Calculations on tetragonal CuGa2AsS2 (space group I-4m2) (+2% axial strain along [100] at fixed cross-section) with HISS yield a calculated lowest direct band-gap energy E_dir of 1.554 eV, an elastic strain energy of 3.804 meV per atom and a tension-positive uniaxial stress of 3.010 GPa. With r2SCAN+D3(BJ)-ATM, we obtain for tetragonal CuY2ScN (space group P4/mmm) an enthalpy of formation of -0.86 eV per atom.